Computed values

- Al2GaY (space group P4/mmm, No. 123), Sn_Al center, on 1 of 16 sublattice sites: DFT (r2SCAN) substitution energy 0.16 eV
- SnPd2Sc2 (space group P4/mbm, No. 127), Pb_Sn center, on 1 of 6 sublattice sites: hybrid DFT (HSE06) substitution energy 0.50 eV
- Al2Cu2NiIrTi2 (space group P-4m2, No. 115), Cd_Cu center (site 1 of 2), on 1 of 8 sublattice sites: r2SCAN+rVV10 substitution energy 1.33 eV
- Ga2Ba3Si2 (space group C2/m, No. 12), Ge_Si center, on 1 of 10 sublattice sites: DFT (PBEsol) (remark: doubtful: it relaxed to a cell whose proportions differ from the given one's by over 8%) substitution energy -0.37 eV
- Mo3WSe6Te2 (space group Pmm2, No. 25), Br_Te center, on 1 of 4 sublattice sites: rev-vdW-DF2 substitution energy 0.22 eV
- L12 Pd3Sn (space group Pm-3m), Mn substituting for Sn, 1 in 8: optB86b-vdW (remark: doubtful: it includes the strain energy of another functional's geometry) substitution energy 1.55 eV
- Mg2GeO4 (space group Fd-3m), Si substituting for Ge, 1 in 8: DFT (PBEsol) substitution energy -2.96 eV
- kyanite (Al2SiO5) (space group P-1), Cu substituting for Si (site 2 of 2), 1 in 8: hybrid DFT (HSE06) substitution energy 10.98 eV
- HInO2 (space group P213), Tl substituting for In, 1 in 8: DFT-LDA (remark: doubtful: it includes the strain energy of another functional's geometry) substitution energy 2.46 eV
- Si2GeSn (space group P3m1, No. 156), Sb_Sn center (next to 3 Ge and 1 Si), on 1 of 12 sublattice sites: DFT (r2SCAN) (remark: doubtful) substitution energy 0.49 eV
- ZnBaGe3 (space group I4mm, No. 107), Au_Zn center, on 1 of 5 sublattice sites: PET-OMAD-S (machine-learned potential) substitution energy -0.67 eV
- AgZr3 (space group Pm-3n, No. 223), Cu_Ag center, on 1 of 8 sublattice sites: DFT (PBEsol) substitution energy 0.23 eV
- NaCsSb (space group I4/mmm, No. 139), Bi_Sb center, on 1 of 10 sublattice sites: DFT (PBEsol) substitution energy 0.14 eV
- Ni6LaGe4 (space group P-6m2, No. 187), Zn_Ge center (9-fold site), on 1 of 12 sublattice sites: DFT (PBEsol) substitution energy 1.03 eV
- CrMoNbTa (space group F-43m, No. 216), vanadium substitutional on Mo, on 1 of 8 sublattice sites: hybrid DFT (HSE06) (remark: doubtful: it includes the strain energy of another functional's geometry) substitution energy 0.29 eV
- Al6Ag4Ca (space group P-6m2, No. 187), Pd_Ag center (9-fold site), on 1 of 12 sublattice sites: DFT (r2SCAN) substitution energy -2.26 eV
- InP, Ir_In center, on 1 of 16 sublattice sites: MACE-MPA-0 (machine-learned potential) substitution energy 0.63 eV
- NbSe2 (space group P63/mmc), Bi substituting for Nb (site 2 of 2), 1 in 12: SevenNet-l3i5 (machine-learned potential) (remark: doubtful: it includes the strain energy of another functional's geometry) substitution energy 3.14 eV
- hexagonal GaTe (space group P63/mmc), Au substituting for Te, 1 in 16: rVV10 substitution energy 1.35 eV
- Ta5B2P (space group Fmmm, No. 69), Hf_Ta center (4-fold site), on 1 of 20 sublattice sites: DFT-LDA (remark: doubtful: it includes the strain energy of another functional's geometry) substitution energy 0.49 eV
- HfSnTe4 (space group Cmc21), Sb substituting for Te (site 4 of 4), 1 in 24: r2SCAN+D3(BJ) substitution energy 0.91 eV
- CrPd6Zn (space group Pmmm), Au substituting for Pd (next to 2 Cr, 8 Pd and 2 Zn), 1 in 24: DFT (r2SCAN) substitution energy -0.01 eV
- Ca4Au3Sb (space group I4/mmm), Pt substituting for Au (14-fold site), 1 in 12: SevenNet-0 (machine-learned potential) substitution energy 0.10 eV
- thortveitite-type In2Si2O7, Ga_In center, on 1 of 8 sublattice sites: DFT (r2SCAN) substitution energy 0.01 eV
- HfCl2Br2 (space group P2/c), Bi substituting for Hf, 1 in 6: optB88-vdW (remark: doubtful: it includes the strain energy of another functional's geometry) substitution energy 5.77 eV
- Li4SSe (space group P4/mmm), P substituting for S, 1 in 4: DFT (PBEsol) substitution energy 3.36 eV
- ZnCdMgSe3 (space group Imm2, No. 44), Al_Zn center, on 1 of 5 sublattice sites: r2SCAN+rVV10 (remark: doubtful: it includes the strain energy of another functional's geometry) substitution energy 0.97 eV
- Ta3N5 (space group Cmcm, No. 63), Sn_Ta center (site 2 of 2), on 1 of 18 sublattice sites: SevenNet-l3i5+D3(BJ) (machine-learned potential) substitution energy 3.90 eV
- CoSe (space group R3m), Bi substituting for Se, 1 in 15: PET-OMat-S (machine-learned potential) substitution energy 1.23 eV
- ZrCuCsSe3 (space group Cmcm, No. 63), S_Se center (6-fold site), on 1 of 18 sublattice sites: DFT (r2SCAN) substitution energy -0.32 eV
- rutile GeO2, Be_Ge center, on 1 of 16 sublattice sites: hybrid DFT (HSE06) (remark: doubtful: it includes the strain energy of another functional's geometry) substitution energy 4.78 eV
- Hf2STe3 (space group Pm, No. 6), As_Te center (site 2 of 3), on 1 of 12 sublattice sites: DFT (r2SCAN) (remark: doubtful: it includes the strain energy of another functional's geometry) substitution energy 1.07 eV